Relaxed structures from a DFT study of Se on As's site at the As core of the 90° Shockley partial in GaAs (F-43m)

They can include metastable forms and reference structures, such as a clean host or a free molecule. Learned potentials proposed many of the starting structures, and made any amorphous part.

The defect in the dipole's cell (As287Ga288Se, charge +1), relaxed in r2SCAN:
576
Lattice="19.6274 -19.6999 0.0151 21.968 19.6999 -0.0305 0 0 16.0337" pbc="T T T"
Ga 22.724 -16 0.01
As 15.682 -13.529 0.01
As 22.623 -13.542 0.007
Ga 18.005 -12.708 0.011
As 10.983 -10.25 0.021
As 17.971 -10.248 0.007
Ga 20.291 -9.434 0.006
As 20.325 -6.975 0.005
As 27.197 -7 0.007
Ga 22.64 -6.153 0.005
Ga 29.494 -6.215 0.031
Ga 8.597 -6.115 0.017
Ga 15.706 -6.138 0
As 29.577 -3.754 0.023
As 8.504 -3.66 0.017
As 22.768 -3.692 -0.003
Ga 3.81 -2.867 0.014
Ga 18.191 -2.866 0
Ga 25.084 -2.861 -0.004
As 18.533 -0.422 0
Ga 1.106 0.415 0.021
As 35.447 2.829 0.003
As 21.139 2.874 -0.004
As 14.358 2.999 -0.01
Ga 16.639 3.75 0
Ga 23.466 3.713 -0.005
Ga 37.761 3.715 -0.013
As 30.603 6.106 0.029
As 16.71 6.185 0.006
As 23.58 6.165 -0.002
Ga 19.002 6.991 -0.002
Ga 25.91 6.979 0.002
Ga 32.941 6.963 -0.001
As 12.133 9.408 -0.012
As 19.023 9.437 0.004
As 25.947 9.438 -0.002
Ga 14.43 10.198 0.026
Ga 21.32 10.265 -0.006
Ga 28.273 10.263 0.01
As 21.28 12.72 -0.009
As 28.247 12.726 -0.006
Ga 16.691 13.463 -0.009
Ga 23.584 13.544 -0.012
As 23.471 15.998 -0.022
Ga 18.848 16.801 -0.022
As 3.446 -0.417 0.077
Ga 7.908 0.394 0.057
Ga 30.587 3.622 0.085
As 14.406 12.64 0.072
Ga 31.881 -3.002 0.226
Ga 13.888 0.617 0.269
As 32.432 -0.619 0.727
Ga 11.643 0.605 1.302
As 34.725 -0.613 1.744
Ga 12.181 -6.048 1.943
As 12.243 -3.567 1.851
Ga 24.321 0.431 1.935
As 10.969 2.928 1.894
Ga 8.702 7.001 1.945
As 16.983 -16.814 2.011
Ga 19.29 -15.985 2.015
As 19.171 -13.533 2.012
As 26.044 -13.511 1.988
Ga 14.476 -12.74 2.016
Ga 21.477 -12.717 2.009
As 14.469 -10.259 2.009
As 21.439 -10.261 2.007
As 28.304 -10.265 1.99
Ga 30.612 -9.517 2.003
Ga 9.819 -9.385 2.029
Ga 16.804 -9.431 2.014
Ga 23.739 -9.438 2.008
As 30.607 -7.086 2.012
As 16.843 -6.963 2.018
As 23.766 -6.984 2.006
As 9.831 -6.895 2.016
Ga 19.178 -6.151 2.011
Ga 26.067 -6.177 2.007
As 5.024 -3.67 2.026
As 19.31 -3.691 2.014
As 26.166 -3.719 1.998
Ga 35.108 -3.031 2.011
Ga 21.645 -2.855 2
Ga 28.463 -2.926 2.018
Ga 14.686 -2.808 1.978
As 28.792 -0.473 1.951
As 21.97 -0.407 1.983
Ga 17.499 0.413 2.031
Ga 39.274 0.434 1.971
As 4.237 2.869 1.999
As 17.715 2.87 2.004
As 24.634 2.876 1.986
Ga 34.161 3.581 2.008
Ga 6.492 3.747 1.96
Ga 20.016 3.701 2.004
Ga 27.005 3.675 1.998
Ga 13.21 3.817 1.968
As 27.089 6.142 1.999
As 34.104 6.079 1.994
As 13.269 6.237 2.001
As 20.126 6.155 2.003
Ga 29.437 6.948 2.04
Ga 15.573 6.981 2.01
Ga 22.433 6.989 2.003
As 15.58 9.418 2.026
As 22.471 9.446 2.001
As 29.465 9.433 2.013
Ga 17.87 10.239 2.008
Ga 24.786 10.272 2.001
As 17.831 12.688 2.008
As 24.761 12.732 1.996
Ga 20.117 13.524 1.996
Ga 27.08 13.57 2.001
As 20.001 15.977 1.982
Ga 22.283 16.816 1.979
As 21.957 19.272 1.984
Ga 32.891 -6.305 2.116
Ga 7.345 -2.793 2.063
As 15.211 -0.398 2.06
Ga 4.647 0.42 2.065
As 31.71 2.777 2.138
As 32.857 -3.873 2.243
As 7.03 -0.341 2.202
Ga 31.034 0.408 2.455
As 11.756 -0.362 3.632
Ga 11.193 -2.75 3.912
As 38.077 -0.428 3.913
Ga 27.642 0.413 3.903
Ga 35.7 0.422 3.881
Ga 9.857 3.795 3.923
As 9.845 6.227 3.941
As 20.439 -16.825 4.017
Ga 22.732 -15.998 4.021
As 15.679 -13.54 4.014
As 22.618 -13.547 4.014
Ga 18.003 -12.717 4.014
Ga 24.909 -12.729 4.007
As 10.984 -10.258 4.026
As 17.973 -10.258 4.013
As 24.863 -10.28 4.008
Ga 27.156 -9.486 3.998
Ga 13.308 -9.383 4.005
Ga 20.291 -9.442 4.011
As 20.327 -6.984 4.01
As 27.157 -7.05 4.005
As 13.327 -6.896 3.982
Ga 29.462 -6.338 4.012
Ga 22.637 -6.154 4.007
Ga 15.684 -6.107 4.02
Ga 8.675 -6 4.027
As 29.463 -3.921 3.998
As 36.237 -3.767 4.033
As 22.761 -3.698 4.002
As 15.782 -3.641 4.029
As 8.7 -3.493 4.03
Ga 3.783 -2.879 4.019
Ga 25.07 -2.871 3.997
Ga 18.164 -2.847 4.016
As 3.442 -0.424 4.017
As 25.346 -0.42 3.973
Ga 1.126 0.42 3.994
Ga 14.053 0.396 4.046
Ga 20.87 0.424 4.022
As 28.149 2.832 4.023
As 14.284 2.87 3.956
As 21.153 2.874 4.003
As 35.419 2.862 3.996
As 7.573 2.994 3.989
Ga 16.577 3.683 4.001
Ga 23.482 3.706 3.995
Ga 37.759 3.704 3.978
As 16.679 6.139 4.012
As 23.595 6.166 4
Ga 12.134 7.011 4.003
Ga 18.978 6.962 4.006
Ga 25.925 6.99 4.001
Ga 32.944 6.951 4.008
As 12.128 9.44 4.01
As 19.009 9.414 4.008
As 25.97 9.459 4
Ga 14.437 10.191 4.038
Ga 21.307 10.251 4.005
Ga 28.302 10.303 4.009
As 21.27 12.707 4.001
As 28.308 12.786 3.999
Ga 16.688 13.482 4.02
Ga 23.572 13.532 3.997
As 23.452 15.986 3.987
Ga 18.852 16.82 3.981
As 18.524 -0.404 4.074
Ga 30.57 3.62 4.131
As 30.598 6.103 4.072
As 14.422 12.622 4.08
Ga 31.67 -3.039 4.242
Ga 8.069 0.604 4.288
As 31.156 -0.636 4.769
Ga 10.308 0.595 5.326
As 28.852 -0.62 5.76
As 34.78 -0.476 5.926
Ga 39.252 0.422 5.928
As 10.94 2.92 5.905
As 16.961 -16.823 6.016
Ga 19.275 -15.996 6.02
As 19.162 -13.541 6.021
As 26.043 -13.509 6.024
Ga 14.513 -12.697 6.018
Ga 21.47 -12.726 6.019
As 21.431 -10.269 6.018
As 28.307 -10.266 6
As 14.488 -10.231 6.006
Ga 30.606 -9.491 6.029
Ga 9.82 -9.39 6.03
Ga 16.82 -9.421 6.015
Ga 23.731 -9.448 6.009
As 30.604 -7.058 6.036
As 16.857 -6.962 6.01
As 23.752 -6.997 6.012
As 9.83 -6.9 6.028
Ga 19.189 -6.15 6.013
Ga 26.052 -6.206 6.005
Ga 12.177 -6.05 6.007
As 26.126 -3.759 6.009
As 4.999 -3.7 6.014
As 19.32 -3.695 6.009
As 12.231 -3.564 6.004
Ga 28.418 -3.021 5.974
Ga 21.653 -2.861 6.008
Ga 35.081 -2.939 6.019
Ga 7.306 -2.813 6.013
As 21.987 -0.415 6.017
Ga 24.3 0.444 5.994
As 4.233 2.874 6.013
As 17.694 2.866 6.011
As 24.618 2.886 6.008
Ga 6.498 3.75 6.018
Ga 13.229 3.71 5.97
Ga 20.009 3.689 6.003
Ga 26.972 3.703 5.999
Ga 34.24 3.698 6.037
As 20.121 6.148 6.008
As 13.255 6.162 5.992
As 27.078 6.162 6.013
As 34.158 6.158 6.011
Ga 8.707 6.993 5.962
Ga 15.552 6.956 6.018
Ga 22.432 6.978 6.003
Ga 29.421 6.977 6.048
As 15.573 9.399 6.039
As 22.468 9.435 6.006
As 29.458 9.452 6.022
Ga 17.867 10.22 6.013
Ga 24.783 10.258 6.004
As 17.837 12.667 6.012
As 24.751 12.716 5.999
Ga 20.116 13.529 6.003
Ga 27.067 13.546 5.997
As 20.001 15.987 5.991
Ga 22.286 16.825 5.991
As 21.974 19.285 5.965
Ga 32.899 -6.293 6.092
Ga 14.642 -2.78 6.055
As 6.749 -0.404 6.094
Ga 4.469 0.411 6.054
Ga 17.323 0.421 6.07
As 31.911 2.832 6.149
As 32.869 -3.857 6.169
As 14.932 -0.33 6.197
Ga 32.557 0.455 6.448
As 10.198 -0.389 7.636
Ga 10.816 -2.775 7.912
As 25.503 -0.417 7.938
Ga 27.89 0.425 7.885
Ga 35.934 0.396 7.882
Ga 9.872 3.765 7.925
As 20.431 -16.826 8.026
Ga 22.724 -16 8.026
As 15.683 -13.528 8.027
As 22.623 -13.542 8.023
Ga 18.005 -12.708 8.028
Ga 24.905 -12.686 8.016
As 10.983 -10.249 8.038
As 17.971 -10.248 8.025
As 24.876 -10.241 8.015
Ga 27.179 -9.45 8.002
Ga 13.317 -9.412 8.014
Ga 20.291 -9.434 8.022
As 20.325 -6.974 8.023
As 27.196 -6.998 8.009
As 13.357 -6.94 7.99
Ga 22.64 -6.152 8.017
Ga 29.493 -6.213 8.025
Ga 8.597 -6.115 8.034
Ga 15.706 -6.137 8.017
As 29.577 -3.753 8.015
As 36.219 -3.793 8.01
As 8.504 -3.66 8.033
As 15.834 -3.682 8.011
As 22.766 -3.691 8.019
Ga 3.81 -2.867 8.031
Ga 18.191 -2.866 8.016
Ga 25.081 -2.857 8.002
As 18.533 -0.422 8.016
As 38.226 -0.435 7.966
Ga 1.106 0.415 8.038
Ga 20.85 0.426 7.998
As 35.448 2.83 8.019
As 7.629 2.876 7.998
As 21.139 2.874 8.012
As 28.185 2.86 7.983
As 14.358 2.999 8.007
Ga 16.639 3.749 8.016
Ga 23.467 3.712 8.008
Ga 37.762 3.715 8.004
As 30.603 6.109 8.047
As 9.84 6.201 7.961
As 16.71 6.185 8.021
As 23.581 6.165 8.014
Ga 12.136 6.974 7.994
Ga 19.002 6.991 8.014
Ga 25.91 6.979 8.018
Ga 32.941 6.964 8.015
As 12.132 9.41 8.004
As 19.023 9.437 8.019
As 25.948 9.438 8.015
Ga 14.429 10.199 8.044
Ga 21.32 10.265 8.01
Ga 28.273 10.263 8.027
As 21.28 12.72 8.007
As 28.248 12.726 8.011
Ga 16.69 13.465 8.01
Ga 23.584 13.544 8.004
As 23.472 15.998 7.995
Ga 18.846 16.8 8
As 3.446 -0.417 8.094
Ga 7.908 0.394 8.074
Ga 30.587 3.626 8.098
As 14.404 12.642 8.084
Ga 31.879 -3 8.22
Ga 13.888 0.617 8.285
As 32.436 -0.619 8.73
Ga 11.643 0.605 9.319
As 34.723 -0.61 9.76
As 12.243 -3.567 9.868
Ga 28.419 -2.881 9.934
Ga 24.317 0.435 9.945
As 10.969 2.927 9.911
As 16.984 -16.814 10.028
Ga 19.291 -15.984 10.032
As 19.172 -13.532 10.029
As 26.045 -13.51 10.004
Ga 14.477 -12.74 10.032
Ga 21.479 -12.716 10.026
As 14.469 -10.259 10.026
As 21.44 -10.26 10.023
As 28.304 -10.263 10.004
Ga 30.613 -9.521 10.02
Ga 9.819 -9.386 10.046
Ga 16.804 -9.43 10.031
Ga 23.741 -9.438 10.022
As 30.612 -7.077 10.014
As 16.843 -6.963 10.035
As 23.766 -6.982 10.022
As 9.831 -6.895 10.033
Ga 19.178 -6.15 10.028
Ga 26.069 -6.187 10.005
Ga 12.181 -6.048 9.959
As 5.024 -3.67 10.043
As 19.307 -3.69 10.033
As 26.155 -3.725 10.024
Ga 35.103 -3.027 10.032
Ga 21.64 -2.853 10.017
Ga 14.685 -2.808 9.995
As 28.791 -0.452 9.969
As 21.968 -0.405 10
Ga 17.499 0.412 10.047
Ga 39.274 0.434 9.987
As 4.238 2.87 10.015
As 17.715 2.869 10.02
As 24.633 2.878 10.003
Ga 34.164 3.582 10.024
Ga 6.492 3.748 9.976
Ga 20.015 3.701 10.019
Ga 27.003 3.676 10.012
Ga 13.211 3.816 9.985
As 27.088 6.142 10.016
As 34.104 6.079 10.011
As 13.27 6.236 10.018
As 20.127 6.155 10.019
Ga 8.703 7.001 9.962
Ga 15.574 6.979 10.026
Ga 22.433 6.989 10.018
As 15.582 9.416 10.041
As 22.472 9.446 10.017
As 29.464 9.433 10.031
Ga 17.872 10.238 10.025
Ga 24.787 10.273 10.018
As 17.833 12.686 10.023
As 24.761 12.732 10.012
Ga 20.119 13.524 10.013
Ga 27.08 13.57 10.018
As 20.003 15.977 10.001
Ga 22.284 16.817 9.997
As 21.957 19.273 10.002
Ga 32.903 -6.313 10.136
Ga 7.346 -2.793 10.08
As 15.211 -0.398 10.076
Ga 4.647 0.421 10.081
Ga 29.436 6.948 10.057
As 32.84 -3.877 10.248
As 7.03 -0.34 10.219
As 31.71 2.781 10.154
Ga 31.048 0.409 10.453
As 11.756 -0.362 11.649
Ga 11.193 -2.751 11.929
As 38.076 -0.428 11.929
Ga 27.629 0.42 11.919
Ga 35.7 0.423 11.898
Ga 9.858 3.794 11.94
As 20.441 -16.823 12.034
Ga 22.734 -15.996 12.037
As 15.679 -13.54 12.031
As 22.62 -13.545 12.031
Ga 18.004 -12.716 12.031
Ga 24.912 -12.727 12.024
As 10.983 -10.259 12.043
As 17.974 -10.258 12.029
As 24.865 -10.276 12.024
Ga 27.162 -9.491 12.015
Ga 13.307 -9.384 12.022
Ga 20.292 -9.441 12.028
As 20.329 -6.982 12.027
As 27.144 -7.042 12.023
As 13.326 -6.897 11.999
Ga 29.468 -6.438 12.035
Ga 22.639 -6.153 12.024
Ga 15.683 -6.107 12.037
Ga 8.675 -6 12.044
Se 29.455 -3.912 12.015
As 36.234 -3.769 12.049
As 22.758 -3.696 12.02
As 15.78 -3.641 12.046
As 8.701 -3.494 12.047
Ga 3.785 -2.878 12.035
Ga 25.062 -2.859 12.017
Ga 18.161 -2.846 12.034
As 3.442 -0.424 12.034
As 25.337 -0.413 11.99
Ga 1.127 0.421 12.011
Ga 20.867 0.426 12.039
As 28.146 2.835 12.041
As 14.284 2.868 11.973
As 21.151 2.875 12.019
As 35.419 2.863 12.013
As 7.574 2.994 12.005
Ga 16.578 3.682 12.018
Ga 23.48 3.708 12.012
Ga 37.76 3.704 11.995
As 16.68 6.137 12.028
As 9.846 6.228 11.958
As 23.594 6.168 12.017
Ga 32.943 6.949 12.025
Ga 12.135 7.008 12.019
Ga 18.979 6.96 12.022
Ga 25.924 6.991 12.018
As 12.13 9.44 12.026
As 19.011 9.413 12.024
As 25.97 9.459 12.017
Ga 21.308 10.251 12.022
Ga 28.302 10.303 12.026
As 21.272 12.706 12.017
As 28.308 12.786 12.016
Ga 16.697 13.48 12.036
Ga 23.574 13.532 12.013
As 23.454 15.986 12.003
Ga 18.852 16.82 11.997
As 18.522 -0.404 12.091
Ga 14.053 0.394 12.063
Ga 30.569 3.618 12.149
As 30.597 6.101 12.09
Ga 14.442 10.183 12.055
As 14.43 12.615 12.096
Ga 31.735 -3 12.26
Ga 8.069 0.604 12.305
As 31.152 -0.628 12.778
Ga 10.308 0.595 13.343
As 28.855 -0.606 13.771
As 34.781 -0.479 13.943
Ga 39.252 0.422 13.945
As 10.94 2.919 13.922
As 16.962 -16.823 14.033
Ga 19.276 -15.996 14.037
As 19.162 -13.54 14.038
As 26.043 -13.508 14.042
Ga 14.512 -12.699 14.035
Ga 21.471 -12.725 14.037
As 21.432 -10.268 14.035
As 28.307 -10.265 14.02
As 14.487 -10.232 14.022
Ga 30.608 -9.499 14.046
Ga 9.819 -9.39 14.047
Ga 16.819 -9.422 14.032
Ga 23.732 -9.449 14.028
As 16.856 -6.963 14.026
As 23.752 -6.996 14.03
As 9.83 -6.901 14.045
Ga 19.189 -6.15 14.03
Ga 26.054 -6.216 14.042
Ga 12.177 -6.051 14.024
As 26.125 -3.767 14.016
As 4.999 -3.7 14.031
As 19.318 -3.695 14.025
As 12.23 -3.564 14.022
Ga 21.649 -2.859 14.027
Ga 35.081 -2.941 14.034
Ga 7.307 -2.813 14.03
As 21.983 -0.413 14.034
Ga 24.295 0.448 14.017
As 4.234 2.874 14.03
As 17.694 2.865 14.028
As 24.615 2.888 14.025
Ga 13.23 3.708 13.986
Ga 20.009 3.689 14.021
Ga 26.969 3.704 14.019
Ga 6.499 3.75 14.035
As 20.121 6.148 14.026
As 13.256 6.159 14.008
As 27.077 6.162 14.03
As 34.156 6.155 14.028
Ga 8.708 6.991 13.979
Ga 15.554 6.953 14.034
Ga 22.432 6.978 14.021
As 22.468 9.435 14.023
As 29.458 9.451 14.039
Ga 17.87 10.218 14.029
Ga 24.784 10.258 14.021
As 17.841 12.665 14.029
As 24.751 12.716 14.016
Ga 20.119 13.529 14.019
Ga 27.068 13.547 14.014
As 20.003 15.987 14.005
Ga 22.288 16.826 14.006
As 21.974 19.285 13.981
As 30.612 -7.055 14.072
Ga 32.914 -6.303 14.108
Ga 28.395 -2.979 14.08
Ga 14.641 -2.78 14.073
As 6.749 -0.404 14.111
Ga 4.47 0.411 14.071
Ga 17.323 0.421 14.088
Ga 34.238 3.694 14.054
Ga 29.42 6.976 14.066
As 15.575 9.397 14.057
As 32.862 -3.867 14.2
As 14.931 -0.33 14.214
As 31.908 2.822 14.166
Ga 32.562 0.446 14.481
As 10.198 -0.389 15.653
Ga 10.816 -2.775 15.929
Ga 27.882 0.427 15.933
Ga 35.934 0.395 15.902
Ga 9.872 3.764 15.941
As 20.431 -16.826 16.043
Ga 24.905 -12.687 16.034
As 24.876 -10.241 16.034
Ga 27.179 -9.451 16.026
Ga 13.317 -9.413 16.031
As 13.357 -6.941 16.007
As 36.223 -3.795 16.022
As 15.833 -3.682 16.028
As 25.5 -0.42 15.953
As 38.226 -0.435 15.982
Ga 20.849 0.426 16.018
As 7.629 2.875 16.015
As 28.184 2.861 15.997
As 9.84 6.2 15.978
Ga 12.137 6.973 16.008
